Calculated properties

normal Si-Si bond in the near-interface region of SiO2 on (001)-oriented Si (model 2), 1.9 Å into the Si from interface 1, total charge 0, reaction: Si-Si + NH3 → Si-NH2 + H-Si
functional: DFT (r2SCAN)
remark: one path at one site in one model; an end point may not be fully relaxed; more than one step, with one saddle converged; not checked against measurements
ETS − E(site⁰) − E(NH3, gas): 1.96 eV